Q: What does HSE06 hybrid DFT give for a substitutional chlorine impurity at the tellurium site in orthorhombic SScTe (space group Cmcm, No. 63) (1/12 substitution)?
A: The ΔE_sub is -1.74 eV.

Q: What does BEEF-vdW give for Ta2Re3W2 (space group Cm)?
A: The N(E) within ~0.4 eV of EF is 0.606 states/eV per atom.

Q: What does HSE06+D3(BJ) give for a 2D sheet of trigonal C2F3Sc4 (space group P-3m1, No. 164) (2-layer-thick film)?
A: The vacuum work function is 3.46 eV.

Task: estimate the r2SCAN meta-GGA result for the (100) surface plane of tetragonal SnTe3 (space group P4/nmm, No. 129) (8.8 Å thin film) (remark: doubtful: the cells may differ in a second way, such as a distortion that only some of them made, so their differences needn't come from the stated change).
Answer: γ_surf 0.19 J/m2